the reaction Rh(CH3C(O)CHC(CH2)O)(acac)2* → Rh(acac)2* + CH3C(O)CHC(CH2)O* on Rh(211), acac: acetylacetonate by rev-vdW-DF2 → Rh-O distance in the transition state (breaking bond) 2.71 Å, magnitude of the transition state's imaginary frequency (rigid slab) 62 cm-1, net Bader charge on the adsorbate in the transition state -1.00 e, zero-point correction to the forward barrier -0.10 eV